DFT results

- V₂Rh₅Ir (Amm2): r2SCAN meta-GGA plasma energy 4.86 eV, Fermi velocity vF (rms) 4.82 ×10⁵ m/s, ρ·λ 10.4 ×10⁻¹⁶ Ω m², ħω_p,min 4.84 eV, Drude plasma energy (maximum over directions) 4.88 eV, product of bulk resistivity and mean free path (ρ0λ) along the optimal axis 9.87 ×10⁻¹⁶ Ω m²
- Ag₃SnTe₄ (I4̄2m): r2SCAN+rVV10 plasma energy 2.76 eV, Fermi velocity vF (rms) 4.15 ×10⁵ m/s, ρ·λ 29.7 ×10⁻¹⁶ Ω m², ħω_p,min 2.70 eV, Drude plasma energy (maximum over directions) 2.79 eV, product of bulk resistivity and mean free path (ρ0λ) along the optimal axis 28.9 ×10⁻¹⁶ Ω m²
- FeAgZn (P4/nmm): r2SCAN meta-GGA plasma energy 5.42 eV, Fermi velocity vF (rms) 6.07 ×10⁵ m/s, ρ·λ 12.2 ×10⁻¹⁶ Ω m², ħω_p,min 2.77 eV, Drude plasma energy (maximum over directions) 6.34 eV, product of bulk resistivity and mean free path (ρ0λ) along the optimal axis 9.13 ×10⁻¹⁶ Ω m²
- Sr₂Pt₄AgIn₃ (P4̄m2): r2SCAN meta-GGA plasma energy 4.06 eV, Fermi velocity vF (rms) 6.08 ×10⁵ m/s, ρ·λ 19.2 ×10⁻¹⁶ Ω m², ħω_p,min 4.06 eV, Drude plasma energy (maximum over directions) 4.07 eV, product of bulk resistivity and mean free path (ρ0λ) along the optimal axis 18.7 ×10⁻¹⁶ Ω m²
- Ca₅Mg₃ (I4/mcm): r2SCAN meta-GGA plasma energy 3.72 eV, Fermi velocity vF (rms) 4.53 ×10⁵ m/s, ρ·λ 17.2 ×10⁻¹⁶ Ω m², ħω_p,min 3.67 eV, Drude plasma energy (maximum over directions) 3.82 eV, product of bulk resistivity and mean free path (ρ0λ) along the optimal axis 17.0 ×10⁻¹⁶ Ω m²
- Hf₂MnCoIr₂Al₂ (P4̄m2): r2SCAN meta-GGA plasma energy 2.60 eV, Fermi velocity vF (rms) 3.73 ×10⁵ m/s, ρ·λ 32.4 ×10⁻¹⁶ Ω m², ħω_p,min 2.59 eV, Drude plasma energy (maximum over directions) 2.60 eV, product of bulk resistivity and mean free path (ρ0λ) along the optimal axis 32.3 ×10⁻¹⁶ Ω m²
- Zr₆PtAs₂ (P6̄2m): r2SCAN meta-GGA plasma energy 3.23 eV, Fermi velocity vF (rms) 3.59 ×10⁵ m/s, ρ·λ 17.4 ×10⁻¹⁶ Ω m², ħω_p,min 2.25 eV, Drude plasma energy (maximum over directions) 4.59 eV, product of bulk resistivity and mean free path (ρ0λ) along the optimal axis 8.72 ×10⁻¹⁶ Ω m²
- Sc₃As (Pnma): r2SCAN meta-GGA plasma energy 1.05 eV, Fermi velocity vF (rms) 1.44 ×10⁵ m/s, ρ·λ 68.9 ×10⁻¹⁶ Ω m², ħω_p,min 0.87 eV, Drude plasma energy (maximum over directions) 1.29 eV, product of bulk resistivity and mean free path (ρ0λ) along the optimal axis 45.1 ×10⁻¹⁶ Ω m²
- TaIr₂Ge₂ (Pnnm): r2SCAN meta-GGA plasma energy 1.87 eV, Fermi velocity vF (rms) 2.11 ×10⁵ m/s, ρ·λ 38.1 ×10⁻¹⁶ Ω m², ħω_p,min 0.73 eV, Drude plasma energy (maximum over directions) 2.95 eV, product of bulk resistivity and mean free path (ρ0λ) along the optimal axis 18.4 ×10⁻¹⁶ Ω m²
- NbIn (I4/mmm): r2SCAN meta-GGA plasma energy 3.45 eV, Fermi velocity vF (rms) 3.47 ×10⁵ m/s, ρ·λ 17.5 ×10⁻¹⁶ Ω m², ħω_p,min 2.77 eV, Drude plasma energy (maximum over directions) 4.53 eV, product of bulk resistivity and mean free path (ρ0λ) along the optimal axis 10.3 ×10⁻¹⁶ Ω m²
- Y₂AuSi (P2₁/m): r2SCAN meta-GGA plasma energy 3.00 eV, Fermi velocity vF (rms) 3.32 ×10⁵ m/s, ρ·λ 19.7 ×10⁻¹⁶ Ω m², ħω_p,min 1.89 eV, Drude plasma energy (maximum over directions) 4.27 eV, product of bulk resistivity and mean free path (ρ0λ) along the optimal axis 10.6 ×10⁻¹⁶ Ω m²
- Ba5Ge4 (C2/m): r2SCAN meta-GGA plasma energy 0.90 eV, Fermi velocity vF (rms) 2.41 ×10⁵ m/s, ρ·λ 166 ×10⁻¹⁶ Ω m², ħω_p,min 0.68 eV, Drude plasma energy (maximum over directions) 1.02 eV, product of bulk resistivity and mean free path (ρ0λ) along the optimal axis 132 ×10⁻¹⁶ Ω m²